Calculated properties

formula & space group & method & optical reflectivity R at 450 nm [%] & optical reflectivity R at 550 nm [%] & optical reflectivity R at 633 nm [%] & optical reflectivity R at 650 nm [%] \\
\hline
Ba2Au4Ge3Si & P-4m2 & DFT (r2SCAN) & 48 & 47 & 52 & 54 \\
Pd4Sc3P4 & Immm & DFT (r2SCAN) & 45 & 46 & 47 & 46 \\
Al2CuBa & Cmcm & DFT (r2SCAN) & 47 & 46 & 50 & 49 \\
ordered ZnIn1.5Ga3.5 & P2/m & DFT (r2SCAN) & 84 & 84 & 83 & 83 \\
AlZn2Pd4Ca & R-3m & DFT (r2SCAN) & 49 & 61 & 66 & 67 \\
LaNi2RhGa4 & R-3m & DFT (r2SCAN) & 50 & 48 & 51 & 50 \\
AgCaSb2 & P4/nmm & r2SCAN+rVV10 & 24 & 47 & 70 & 72 \\
Sn3SrBa & Cmcm & DFT (r2SCAN) & 46 & 39 & 43 & 44 \\
Zn2CuPd & Pmmn & DFT (r2SCAN) & 49 & 68 & 80 & 81 \\
W3TiB4 & Pmm2 & DFT (r2SCAN) & 50 & 52 & 53 & 54 \\
Y6Sb2PTe3 & C2/m & r2SCAN+rVV10 & 32 & 29 & 26 & 25 \\
AuNiSrP & P4/nmm & DFT (r2SCAN) & 39 & 47 & 52 & 54 \\
Ni6LaGe4 & P-6m2 & DFT (r2SCAN) & 44 & 47 & 53 & 54 \\
La2SrP & R-3m & r2SCAN+rVV10 & 20 & 28 & 42 & 45 \\
HfNb2C3 & P-3m1 & DFT (r2SCAN) & 33 & 31 & 41 & 44 \\
Ni4LaB & P6/mmm & DFT (r2SCAN) & 53 & 59 & 60 & 59 \\
Pt2YBa & P4/mmm & DFT (r2SCAN) & 53 & 49 & 49 & 49 \\
CaBe2Ge2-type Pt2LaGe2 & - & DFT (r2SCAN) & 43 & 41 & 53 & 54 \\
ZrMgSc & P4/nmm & DFT (r2SCAN) & 51 & 60 & 63 & 64 \\
TiNiZnIn & F-43m & DFT (r2SCAN) & 49 & 45 & 42 & 43 \\
Mn2Ca2Si2C & I4/mmm & r2SCAN+rVV10 & 45 & 47 & 46 & 46 \\
AuSr2Ge & P4/mmm & DFT (r2SCAN) & 38 & 54 & 62 & 63 \\
Zr3C2O & C2/m & DFT (r2SCAN) & 21 & 36 & 54 & 58 \\
Ag5Mg6 & Immm & DFT (r2SCAN) & 78 & 72 & 74 & 76 \\